Simulation summary

crystal	symmetry	functional	remark	calculated E$_{gap}$ [eV]
CsRb2TlNd4Te8	C2/m	r2SCAN+rVV10	4f levels left out	1.55